First-principles data

HSE06-D3(BJ)//r²SCAN+rVV10 predicts that the etch step (*Ge)2(*SiH)SiH + HCl(g) → (*Ge)2SiHCl + *SiH2 (HCl breaking the Si-Si dimer bond; Ge in place of two of the site's Si neighbours) on mono-H-terminated Si(100)-(2×1) (one H bonded to each dimer atom) (surface unit cell of 1.18 nm²) (remark: r2SCAN+rVV10 missed its lab check on barriers) has a forward activation barrier starting from the adsorbed reactant of 1.42 eV, a relative energy of the transition state, with the separated reactants as zero of 1.24 eV, a reverse barrier of 2.20 eV and a largest cumulative energy rise between any state and a later one on the reaction pathway of 1.42 eV.